MgLaPd2Zn (I-4m2) by GGA-PBEsol => B0 87 GPa